As5SSc6 (space group C2/m)
functional: r²SCAN
magnetic moment per atom: 0.00 Bohr magnetons per atom

Sb2SiV4 (space group I4/mcm)
functional: r²SCAN
maximum local moment m_max: 1.49 μB
saturation magnetic polarisation Js: 0.00 T
magnitude of the spin polarisation P at the Fermi energy: 0.00 %
magnetic energy difference ΔE = E_other − EFM (lowest-energy other order): -89 meV per magnetic atom

NiPd4SrZn4 (space group P4/m)
functional: r²SCAN
elastic shear modulus: 23 GPa
Young modulus: 64 GPa

PrRhS3 (space group R-3)
functional: r²SCAN
remark: 4f moments left out
magnetic moment per atom: 0.00 Bohr magnetons per atom

In10MgS6Se10 (space group R3m)
functional: r2SCAN+rVV10
ρ: 5.28 g/cm^3
cohesive energy Ec: 3.47 eV atom⁻¹

Bi2Cu3S2 (space group I213)
functional: r2SCAN+rVV10
ρ: 8.15 g/cm^3
ΔE vs. competing phases: 247 meV per atom
cohesive energy Ec: 3.35 eV atom⁻¹
DOS at the Fermi level: 0.51 per eV per atom

CrO6ScV2 (space group R3)
functional: HSE06
average volume per atom: 10.3 Å³ per atom

ZnAl3GeN5 (space group P1)
functional: HSE06
theoretical direct gap Eg^dir: 3.89 eV

CuPt (space group P-6m2), (0001)-oriented surface
functional: r²SCAN
E_surf: 1.64 J m⁻²

Ir2B (space group P63/mmc)
functional: r²SCAN
magnetic moment per atom: 0.00 Bohr magnetons per atom

Sc2Ti3Si4 (space group Pnma)
functional: LDA
elastic shear modulus: 90 GPa
Young modulus: 221 GPa

BaHN (space group Pnna)
functional: HSE06
magnetic moment per atom: 0.00 Bohr magnetons per atom

CsK6Lu7Hf5O24 (space group C2/m)
functional: r²SCAN
Debye velocity vD: 1.76 km s⁻¹
maximum speed of sound in any direction: 5.92 km s⁻¹
slowest speed of sound in any crystal direction: 0.83 km s⁻¹
longitudinal acoustic impedance of the polycrystalline aggregate: 24.8 MRayl
amorphous limit of the lattice thermal conductivity at room temperature from the Cahill model: 0.64 W m⁻¹ K⁻¹

orthorhombic CuGeO3
functional: r2SCAN+U
magnetic moment per atom: 0.00 Bohr magnetons per atom

Al3Li3Se4SiTe4 (space group P2), (011)-oriented surface
functional: r2SCAN+rVV10
E_surf: 0.53 J m⁻²

LiMg14Ni4O20Tc (space group P21/m)
functional: r2SCAN+U
ρ: 4.47 g/cm^3
ΔE vs. competing phases: 37 meV per atom